Computed values

Calculations on the (110) surface of RhPtNiAl3 in P4mm (8.3 Å film) with SevenNet-0 (machine-learned potential) yield a surface energy per unit area of 1.16 J/m^2.

With DFT-PBEsol, we obtain for the LaNi9In2 (100) surface in P4/mbm, no. 127 (thickness t = 12.3 Å) a surface energy per unit area of 1.96 J/m^2.

Calculations on the IrCu3 (10-10) surface in P6_3/mmc, no. 194 (thickness t = 9.0 Å) with DFT-PBEsol yield a surface energy per unit area of 1.53 J/m^2.

Calculations on the (100) surface of W2P3 in C2/m (10.4 Å film) with vdW-DF (remark: doubtful: it includes the strain energy of another functional's geometry) yield a surface energy per unit area of 0.94 J/m^2.

With DFT-r2SCAN, we obtain for the Co2Hf3Ge4 (010) surface in C2/m, no. 12 (thickness t = 6.0 Å) (remark: doubtful) a surface energy per unit area of 1.61 J/m^2.

With DFT-HSE06, we obtain for the LaS2 (100) surface in Pnma, no. 62 (thickness t = 8.0 Å) a surface energy per unit area of 0.54 J/m^2.

Calculations on the (100) surface of AgCd2GaSe4 in I-42m (15.0 Å film) with MACE-MPA-0 (machine-learned potential) yield a surface energy per unit area of 0.46 J/m^2.

Calculations on the (100) surface of Y4SiSe3 in I4/mmm (11.4 Å film) with DFT-PBEsol yield a surface energy per unit area of 0.68 J/m^2.

With SevenNet-l3i5 (machine-learned potential), we obtain for the HfNbTi2O8 (010) surface in Cmmm, no. 65 (thickness t = 10.0 Å) a surface energy per unit area of 0.54 J/m^2.

Calculations on the (001) surface of LaPdGe2 in Cmcm (8.8 Å film) with DFT-r2SCAN yield a surface energy per unit area of 0.97 J/m^2.

Calculations on the Ti4FeNi (010) surface in Cmmm, no. 65 (thickness t = 14.3 Å) with r2SCAN+rVV10 (remark: doubtful) yield a surface energy per unit area of 2.13 J/m^2.

Calculations on the Au3Zn (11-20) surface in P-6m2, no. 187 (thickness t = 4.4 Å) with HSEsol (remark: doubtful: it includes the strain energy of another functional's geometry) yield a surface energy per unit area of 1.16 J/m^2.

Calculations on the Nb2Rh3Zn (110) surface in P4/mmm, no. 123 (thickness t = 8.1 Å) with DFT-PBEsol yield a surface energy per unit area of 2.44 J/m^2.

With DFT (LDA), we obtain for the RbMgSb (100) surface in P4/nmm, no. 129 (thickness t = 7.3 Å) a surface energy per unit area of 0.53 J/m^2.

Calculations on the (001) surface of Ga2AsSb in P21 (10.9 Å film) with DFT-HSE06 (remark: doubtful: it includes the strain energy of another functional's geometry) yield a surface energy per unit area of 0.41 J/m^2.

Calculations on the HfNbSn (001) surface in I4/mmm, no. 139 (thickness t = 15.2 Å) with PET-OMat-S (machine-learned potential) yield a surface energy per unit area of 0.96 J/m^2.

With MACE-MPA-0 (machine-learned potential), we obtain for the Ni2GaSi (110) surface in P4/mmm, no. 123 (thickness t = 3.9 Å) a surface energy per unit area of 1.07 J/m^2.

Calculations on the (110) surface of stishovite (SiO2) in P4_2/mnm, no. 136 (thickness t = 8.9 Å) with MACE-MPA-0 (machine-learned potential) yield a surface energy per unit area of 1.11 J/m^2. In experiments on SiO2 (amorphous), the mean surface energy is 0.26 J/m² (296 K, total surface energy (enthalpy), heat of solution).

Calculations on the TaIr5 (010) surface in Cmmm, no. 65 (thickness t = 11.6 Å) with DFT-HSE06 (remark: doubtful: it includes the strain energy of another functional's geometry) yield a surface energy per unit area of 3.03 J/m^2.

Calculations on the CdHg2S3 (100) surface in Imm2, no. 44 (thickness t = 6.2 Å) with MACE-MPA-0 (machine-learned potential) yield a surface energy per unit area of 0.25 J/m^2.

Calculations on the CaHf4Zn5 (110) surface in P4/mmm, no. 123 (thickness t = 7.0 Å) with DFT-r2SCAN yield a surface energy per unit area of 1.54 J/m^2.

With N12, we obtain for the CsSnBi (10-10) surface in P6_3mc, no. 186 (thickness t = 4.0 Å) (remark: doubtful: it includes the strain energy of another functional's geometry) a surface energy per unit area of 0.23 J/m^2.

Calculations on the FeNi4Al (100) surface in C2/m, no. 12 (thickness t = 15.2 Å) with EAM (force field) yield a surface energy per unit area of 1.80 J/m^2.

With optB88-vdW, we obtain for the FeSi-type PdAl (110) surface (thickness t = 3.4 Å) (remark: doubtful: it includes the strain energy of another functional's geometry) a surface energy per unit area of 1.64 J/m^2.